PBEsol run on PbHfO2S [P4/mmm], under an applied pressure of 10 GPa finished: calculated smallest direct gap = 1.227 eV
PET-MAD-S 1.6 (machine-learned potential) run on NaCuSe [P4/nmm], +2.4% uniaxial strain along [110] (remark: without LO-TO splitting) finished: top optical phonon = 194 cm-1